Simulation summary

PET-OMat-S (machine-learned potential) run on ZrTi3Pt4In2Sb2 in #5 finished: E_f = -0.80 eV per atom
PBEsol+DMFT run on NaLi2MoO4 in #121, lattice parameters set to NaLi2CrO4 values finished: maximum dynamically screened moment of a d shell in the paramagnetic state = 0.846 μB, largest equal-time local magnetic moment of any d shell = 1.637 μB
vdW-DF run on ZnAl4As4Te in R3m (remark: doubtful: it includes the strain energy of another functional's geometry) finished: E_f = -0.54 eV per atom
WC run on Ba4Cu4TeSSe4 in #2 finished: calculated VBM–CBM gap = 0.73 eV